{"compound": "SnTiHfO6", "space_group": "P312", "method": "RPA@r2SCAN", "energy of mixing from Ti2SnO6 and Hf2SnO6 in the P-31m structure [meV/atom]": 12.47}